DFT results

B at a subsurface interstitial site of Al-terminated Al<sub>3</sub>Ti(110), 1.4 B atoms/nm², most stable site 2.15 to 5 Å deep by BEEF-vdW on rescaled rev-vdW-DF2 geometries (remark: the same calculation in rev-vdW-DF2 missed its lab check on pure metals) => absorption energy (B taken from gaseous BH3 minus 3/2 H2, negative if exothermic) -0.03 eV, energy relative to B on the surface -0.48 eV
subsurface interstitial Si under the N-terminated ε-TaN(10-11) surface, 1.2 Si atoms/nm², most stable site 2.15 to 4.3 Å deep by rev-vdW-DF2 (remark: this method missed its lab check on pure metals; a host atom moved far off its site; metastable, as a structure with a displaced host atom lies over 1 eV lower) => absorption energy (Si taken from solid Si, negative if exothermic) 7.41 eV, energy relative to Si on the surface 7.78 eV
subsurface interstitial S under the Nb(110) surface, 1.6 S atoms/nm², most stable site up to 2.15 Å deep by r2SCAN+rVV10 on rescaled rev-vdW-DF2 geometries (remark: the same calculation in rev-vdW-DF2 missed its lab check on pure metals; a host atom moved far off its site) => absorption energy (S taken from gaseous H2S minus H2, negative if exothermic) -1.10 eV, energy relative to S on the surface 2.45 eV
subsurface P interstitial in Pd(111), 1.7 P atoms/nm², most stable site up to 2.15 Å deep by rev-vdW-DF2 (remark: this method missed its lab check on pure metals) => absorption energy (P taken from gaseous PH3 minus 3/2 H2, negative if exothermic) -2.13 eV, energy relative to P on the surface -0.10 eV
subsurface interstitial Cl under the Si-terminated IrSi(011) surface, axes b < a < c, 1.3 Cl atoms/nm², most stable site 2.15 to 4.3 Å deep by BEEF-vdW on rescaled rev-vdW-DF2 geometries (remark: the same calculation in rev-vdW-DF2 missed its lab check on pure metals; a whole plane shifted sideways, so it may depend on the slab's size; metastable, as a structure with a displaced host atom lies lower) => absorption energy (Cl taken from gaseous HCl minus ½ H2, negative if exothermic) 4.98 eV, energy relative to Cl on the surface 6.33 eV
S absorbed interstitially just beneath the CoSi<sub>2</sub>(110) surface with Co/Si termination, 1.2 S atoms/nm², most stable site up to 2.15 Å deep by RPBE on rescaled rev-vdW-DF2 geometries (remark: the same calculation in rev-vdW-DF2 missed its lab check on pure metals; metastable, as a structure with a displaced host atom lies over 1 eV lower) => absorption energy (S taken from gaseous H2S minus H2, negative if exothermic) 3.42 eV, energy relative to S on the surface 4.28 eV
subsurface N interstitial in Ru(10-11), 1.5 N atoms/nm², most stable site 2.15 to 4.3 Å deep by RPBE on rescaled rev-vdW-DF2 geometries (remark: the same calculation in rev-vdW-DF2 missed its lab check on pure metals) => absorption energy (N taken from gaseous NH3 minus 3/2 H2, negative if exothermic) 2.87 eV, energy relative to N on the surface 2.75 eV
P at a subsurface interstitial site of Si-terminated PtSi(011), axes b < a < c, 1.3 P atoms/nm², most stable site up to 2.37 Å deep by RPBE on rescaled rev-vdW-DF2 geometries (remark: the same calculation in rev-vdW-DF2 missed its lab check on pure metals; metastable, as a structure with a displaced host atom lies over 1 eV lower) => absorption energy (P taken from gaseous PH3 minus 3/2 H2, negative if exothermic) 2.54 eV, energy relative to P on the surface 2.52 eV